With PBE+D3(BJ), we obtain for cubic AlAs an enthalpy of formation of -0.4 eV per atom. In experiments on it, the formation enthalpy is -116.3 kJ/mol (zincblende, 300 K). Calculations on ZnSnSbAs (space group P-4) (superlattice with a 2 + 2 repeat) with DFT-r2SCAN yield an enthalpy of formation of -0.2 eV per atom. With DFT (LDA), we obtain for FeCoPt2B4 (space group Pm) an enthalpy of formation of -0.3 eV per atom. With PET-OMat-S (machine-learned potential), we obtain for La2Pt2SiGe (space group Pmm2) (superlattice with a 2 + 2 repeat) an enthalpy of formation of -1.1 eV per atom. Calculations on K2AgP (space group Cmcm) with PET-OMAD-S (machine-learned potential) yield an enthalpy of formation of -0.3 eV per atom. With DFT-PBE, we obtain for Ga2Al2As3Sb (space group C2) (remark: doubtful: it includes the strain energy of another functional's geometry) an enthalpy of formation of -0.3 eV per atom. Calculations on WNbMo2 (space group Fm-3m) with RPBE (remark: doubtful: it includes the strain energy of another functional's geometry) yield an enthalpy of formation of -0.1 eV per atom. Calculations on Sr2ScReO6 (space group Fm-3m) with DFT-PBEsol yield an enthalpy of formation of -2.8 eV per atom. With DFT (LDA), we obtain for Li2Mg2BiAs (space group Pmm2) (superlattice with a 3 + 3 repeat) (remark: doubtful: it includes the strain energy of another functional's geometry) an enthalpy of formation of -0.6 eV per atom. Calculations on TaNbCN (space group P3m1) with DFT-PBEsol yield an enthalpy of formation of -0.8 eV per atom. With DFT (LDA), we obtain for ZrTiMo2N4 (space group Pmm2) (2 + 2 superlattice) an enthalpy of formation of -1.3 eV per atom. Calculations on Pt2GeSi (space group Pmc21) with DFT (LDA) (remark: doubtful: it includes the strain energy of another functional's geometry) yield an enthalpy of formation of -0.6 eV per atom.